Computed values

Co substituting for Nb in Nb3Se4 (space group P63/m) (1 in 12) was studied in PET-OMat-S (machine-learned potential), where its substitution energy E_sub equals 1.84 eV.